r²SCAN gives CeCu2Si2 in I4/mmm a min. optical phonon freq. at Γ (imag. as negative) of 88.09 cm⁻¹.
r²SCAN predicts that Pd12CuSn3 in P4/mmm (remark: doubtful: the average over energy may be far from the value at the Fermi level itself, and can even change the other way) has an electronic DOS in a window of about ±0.4 eV centered on the Fermi energy of 0.659 states/eV per atom.
r²SCAN gives CdPSb in #5 an a-axis length of 4.779 Å, a b-axis lattice constant of 11.59 Å, a c-axis lattice parameter of 6.254 Å, a D_calc of 5.462 g cm⁻³, an average nearest-neighbor distance of 2.469 Å and a lattice parameter β (conventional cell) of 111.4 deg.
r2SCAN+SOC predicts that Bi4SSc5 in #139 (on the lattice of Sc5Sb4S) has an electronic DOS in a window of about ±0.2 eV centered on the Fermi energy of 0.299 states/eV per atom.
HSE12s predicts that Mo2Ta2W3 in #166 (+1% biaxial strain in the (0001) plane) has an electronic DOS in a window of about ±0.2 eV centered on the Fermi energy of 0.341 states/eV per atom, an energy relative to the unstrained structure of 4.011 meV per atom and an average in-plane normal stress (+ tensile, − compressive) of 3.880 GPa.
r²SCAN gives BOSbV in #129 a total magnetic moment per atom of 0.70 μB/atom.
TM predicts that Al3Ru7 in #12 (at 8 GPa) has an electronic DOS in a window of about ±0.2 eV centered on the Fermi energy of 0.728 states/eV per atom.
mBEEF predicts that Cl6CsTa in #12 has an E_f of -1.77 eV atom⁻¹. In experiments on Cl6CsTa (phase not stated), the formation enthalpy is -1410 kJ/mol (single crystal, 298 K).
r²SCAN gives Ga5PSb4 in #82 (at 3 GPa) an elastic stiffness coefficient c33 of 110.3 GPa, an elastic stiffness coefficient c44 of 51.21 GPa, a Poisson's ratio from the Hill-averaged bulk and shear moduli of 0.265, a v_L (polycrystal) of 4.729 km s⁻¹, a transverse wave speed c_T in a polycrystalline solid of 2.676 km s⁻¹ and an elastic Debye temperature θ_D of 300.4 K.
LDA gives AlC2Ta2Zr3 in #156 an electronic DOS in a window of about ±0.2 eV centered on the Fermi energy of 0.662 states/eV per atom.
GGA-PBEsol predicts that AuGa4Sb in #166 has an E_f of -0.06 eV atom⁻¹.
B3LYP gives AlGaN2 in #12 a calculated E_gap of 2.05 eV.
GGA-PBEsol gives Cd2MgTe3 in #156 (remark: doubtful) an average electronic part of the relative permittivity of 7.649 and a long-wavelength index of refraction (isotropic average) of 2.766.
MACE-MPA-0+D3(BJ) (machine-learned potential) predicts that S2SeY2 in #12 has a bulk elastic modulus of 45 GPa.
r²SCAN gives AlCo3Mo2 in #65 (at 4 GPa) a mean atomic volume of 12.1 Å³ per atom.
MACE-MPA-0 (machine-learned potential) predicts that Al2FeMnPd2Ti2 in #115 has a bulk elastic modulus of 134 GPa.